DFT results

Formula, Space group, Case, Theory, Remark, Result
manganic chloride, P3₂12, "nanosheet, 2-layer", rVV10, not the ground state, cleavage energy 0.23 J/m2
Hf₃S₄Se₂, Cm, "nanosheet, layer number N = 1", PBE+D3(BJ), -, energy of formation -1.48 eV/atom